Calculated properties

Compound  Symmetry  Theory  Result
hexagonal CuIrLi2  P-6m2  r2SCAN  volume per atom 13.1 Å³ per atom
monoclinic ZrICl  P2/m  r2SCAN+rVV10, from the optical spectrum  conduction-electron plasma energy 2.71 eV